DFT results

With r2SCAN+rVV10, we obtain for anatase TiO2 with 1 Y for Ti and 1 interstitial H in 16 formula units (lowest arrangement found, stress-free, space group Pm, the ideal anatase cell's axes a ≤ b) (remark: not checked against measurements; includes local shifts around the defects) an average polar displacement of Ti along a of 0.000 Å, an average b-axis polar displacement of titanium atoms of 0.006 Å, a site-averaged Ti polar displacement δc of 0.005 Å and an ionic polarization P_ion (nominal charges) of 0.2 μC cm⁻².

With DFT-PBEsol, we obtain for a perovskite SrTiO₃/SrHfO₃ (110) superlattice (period of 1 + 1 cation layers, stress-free P21 structure, a ≤ b in pseudocubic notation) (remark: not checked against measurements; omits the quantum motion that keeps real SrTiO3 non-polar) an average polar displacement of Ti along a of 0.000 Å, an average b-axis polar displacement of titanium atoms of 0.000 Å and a site-averaged Ti polar displacement δc of 0.190 Å.

Calculations on a perovskite SrTiO₃ supercell of 8 formula units with 1 Sr vacancy and 1 O vacancy (lowest-energy configuration found, zero stress, space group Cm, pseudocubic axes with a ≤ b ≤ c) with DFT-PBEsol (remark: not checked against measurements; functionals disagree on whether it's polar; omits the quantum motion that keeps real SrTiO3 non-polar; includes local shifts around the defects) yield an average polar displacement of Ti along a of 0.071 Å, an average b-axis polar displacement of titanium atoms of 0.071 Å and a site-averaged Ti polar displacement δc of 0.025 Å.

Calculations on the rutile polymorph of TiO₂ ((101) film at +2% biaxial strain, space group P1, the ideal rutile cell's axes) with DFT (LDA) (remark: not checked against measurements; its symmetry isn't settled; undoped rutile TiO2 comes out much too soft) yield an average polar displacement of Ti along a of 0.000 Å, an average b-axis polar displacement of titanium atoms of 0.000 Å, a site-averaged Ti polar displacement δc of 0.000 Å and an ionic polarization P_ion (nominal charges) of 0.1 μC cm⁻².

With DFT-PBEsol, we obtain for rutile-structured TiO₂ with Ti-site Hf substitution (1 in 8 f.u.) (pseudomorphic (110) film on MoO₂, Cm symmetry, referred to the ideal rutile axes with a ≤ b) (remark: not checked against measurements; for one orientation of the dopants; undoped rutile TiO2 comes out much too soft; includes local shifts around the defects) an average polar displacement of Ti along a of 0.032 Å, an average b-axis polar displacement of titanium atoms of 0.032 Å and a site-averaged Ti polar displacement δc of 0.001 Å.

Calculations on perovskite-phase SrTiO₃ with Zr occupying 1 of the Ti sites in 4 formula units (pseudomorphic (110) layer, equibiaxial strain 0%, crystal symmetry P1, pseudocubic axis convention a ≤ b) with DFT (LDA) (remark: not checked against measurements; for one orientation of the dopants; omits the quantum motion that keeps real SrTiO3 non-polar; includes local shifts around the defects) yield an average polar displacement of Ti along a of 0.042 Å, an average b-axis polar displacement of titanium atoms of 0.046 Å and a site-averaged Ti polar displacement δc of 0.062 Å.

With DFT-PBEsol, we obtain for Te-substituted anatase TiO₂ (1 Te on Ti sites per 8 formula units) (stress-free, space group Cm, the ideal anatase cell's axes a ≤ b) (remark: not checked against measurements; functionals disagree on whether it's polar; includes local shifts around the defects) an average polar displacement of Ti along a of 0.000 Å, an average b-axis polar displacement of titanium atoms of 0.027 Å and a site-averaged Ti polar displacement δc of 0.003 Å.

With DFT-PBEsol, we obtain for the perovskite polymorph of BaTiO₃ ((001)-oriented film under -1% biaxial strain, monoclinic Cm phase, pseudocubic axes with a ≤ b) (remark: not checked against measurements; functionals give different space groups) an average polar displacement of Ti along a of 0.057 Å, an average b-axis polar displacement of titanium atoms of 0.057 Å and a site-averaged Ti polar displacement δc of 0.153 Å.